DFT results

Task: estimate the LC-ωPBE-D3(BJ)/SMD//B3LYP-D4 result for the aqueous cleavage of the Ga-P bond of Ga(OH)2(H2O)-PH2 (a cluster model of GaP) by HF (1 further explicit water, etchant at 1 mol/L, a path on which the metal first binds the new group) (remark: this method missed its lab check; in ωB97M-V/SMD it lies below a neighboring minimum, so is no barrier from that side; includes the metal's uptake of water; the metal may hold too few waters).
Answer: relative Gibbs energy of TS3 (Ga-P scission, 25 °C, separated reactants = 0) -10.8 kJ mol⁻¹